DFT results

With r2SCAN, we obtain for lead diselenide (I4/mcm, no. 140) a calculated HOMO-LUMO gap of 0.051 eV. With HSE06, we obtain for chromium on the magnesium site in NiAs-type magnesium telluride (substitution level 1/24) a calculated HOMO-LUMO gap of 1.232 eV, a net μ_spin per cell of 4 μB and a maximum spin magnetic moment on a single atom of 3.744 μB. Calculations on germanium on the nitrogen site (site 1 of 4) in scandium aluminum nitride Sc6AlN7 (R-3m, no. 166) (14.3% Ge substitution) with HSE06 yield a calculated HOMO-LUMO gap of 0.000 eV. With HSE06+D3(BJ), we obtain for indium on the tin site in SnSSe (P63mc, no. 186) (substitution level 1/8) a calculated HOMO-LUMO gap of 0.000 eV. With LDA, we obtain for the neutral gallium self-interstitial in In5GaP2Sb4 (Pmm2, no. 25) (24-atom host supercell) a calculated HOMO-LUMO gap of 0.000 eV. With r²SCAN+rVV10, we obtain for a neutral Li interstitial in Zr2Sn2PtS10 (P-3m1) (45-atom cell) a calculated HOMO-LUMO gap of 0.000 eV. Calculations on a neutral missing oxygen atom (next to 1 Fe and 1 Ta) in lead iron tantalate (Amm2, no. 38) (30-atom host supercell) with r²SCAN+rVV10 (remark: not the ground state; doubtful: the run may have ended in a false, metastable or unconverged electronic or spin state) yield a calculated HOMO-LUMO gap of 0.000 eV. With r²SCAN+D3(BJ)-ATM+SOC, we obtain for silicon on the bismuth site in strontium zinc bismuth fluoride SrZnBiF (P4/nmm, no. 129) (substitution level 1/8) a calculated HOMO-LUMO gap of 0.000 eV.